DFT results

When the neutral Mg_i defect in Mg7Al (I4/mmm, #139) (40-atom cell, Al-rich) is calculated with PBEsol (remark: doubtful), the formation energy E_f is 1.6 eV.
When the neutral O_i defect in CsAgC2 (P4_2/mmc, #131) (32-atom cell, from the pure elements) is calculated with LDA (remark: doubtful: it includes the strain energy of another functional's geometry), the formation energy E_f is -2.2 eV.
When V6CrMo4In (Imm2, #44) is calculated with HSE12s, the DOS near E_F (about ±0.4 eV) is 0.618 states/eV per atom.
We ran PET-OMAD-S (machine-learned potential) on K4Ag2SbBi (Amm2, #38) and found that its bulk elastic modulus is 17 GPa.
When the As_Mn defect in β-NiMn (1 in 16) is calculated with r²SCAN, the DOS near E_F (about ±0.4 eV) is 0.539 states/eV per atom, the spin polarization near the Fermi level is -43.96 %, the total spin moment per cell is 72.08 μ_B and the largest on-site spin moment is 3.884 μ_B.
We ran PBEsol on Zn substituting for Au in La3AuGa3Ge2 (P31m) (1 in 6) and found that its substitutional energy is 0.6 eV.
We ran PBEsol on HfZrS (Imm2, #44) (remark: doubtful: the average over energy may be far from the value at the Fermi level itself, and can even change the other way) and found that its DOS near E_F (about ±0.4 eV) is 0.517 states/eV per atom.
We ran r²SCAN on the Ba_Sc defect (8-fold site) in Sc5Si3 (P6_3/mcm, #193) (1 in 20) and found that its substitutional energy is 3.4 eV.
We ran PBEsol on Ba2SrPb2Nb4O15 (P3m1, #156) (remark: doubtful: the cell and its end members may not have kept one structure) and found that its mixing energy relative to Ba3Pb2Nb4O15 and Sr3Pb2Nb4O15 in the P3m1 structure is -0.683 meV per atom.
When a sheet of In7GaSe8 is calculated with HISS (remark: doubtful), the ionization energy is 6.7 eV.
When a Fe8Al3(10-11) slab (R-3m, #166) (10.3 Å film) is calculated with PBEsol, the DOS near E_F (about ±0.2 eV) is 0.825 states/eV per atom, the spin polarization near the Fermi level is -35.19 % and the largest on-site spin moment is 2.648 μ_B.
When CsAgSnCl6 (P312, #149) is calculated with MACE-MPA-0 (machine-learned potential) (remark: without LO-TO splitting), the highest phonon wavenumber at q = 0 (without LO–TO splitting) is 286 cm-1.
We ran GAM on the neutral V_Sr defect (4-fold site) in Sr3Ta2O8 (R-3m, #166) (52-atom cell) and found that its total spin moment per cell is 2 μ_B.
We ran HSE06 on a TiPdIn(10-10) slab (P6_3/mmc, #194) (4.0 Å film) and found that its calculated band-gap energy is 0.0 eV.
We ran SCAN+rVV10 on a Hf2TaIr(110) slab (P4/mmm, #123) (6.9 Å film) (remark: doubtful) and found that its DOS near E_F (about ±0.2 eV) is 1.136 states/eV per atom.
When a CaAu2GaAl(100) slab (I-4m2, #119) (6.2 Å film) is calculated with PBEsol, the electron work function is 3.8 eV.
We ran BEEF-vdW on a WNi2(10-10) slab (P6/mmm, #191) (10.5 Å film) and found that its γ_surf is 2.6 J m⁻².
When the (100) surface of Cd5S2Se3 (C2) (14.2 Å film) is calculated with HSE06, the ionization energy is 6.3 eV.
We ran HISS on a Rb3AuSn4(100) slab (Pmmn, #59) (17.7 Å film) and found that its calculated band-gap energy is 0.6 eV.
When the Na_Mg defect in MgPdF6 (R-3, #148) (1 in 4) is calculated with LDA, the calculated largest gap near E_F is 1.534 eV and the calculated energy gap between occupied and unoccupied states is 0.000 eV.
We ran HSE06 on the W_Ta defect (next to 6 Nb and 2 Ta) in Ta3Nb13 (Amm2, #38) (1 in 6) and found that its substitutional energy is -0.1 eV.
We ran PBEsol on a B5As3Sb2(100) slab (C2, #5) (15.7 Å film) and found that its ionization energy is 5.3 eV.
We ran r²SCAN on a neutral Mg vacancy in MgSc2Zn (P4/mmm) (32-atom cell, from the pure elements) and found that its formation energy E_f is 1.8 eV.
We ran r²SCAN on Mn4Ru4Rh4SiGe3 (P-43m, #215) and found that its magnetic moment per atom is 1.0 μB/atom.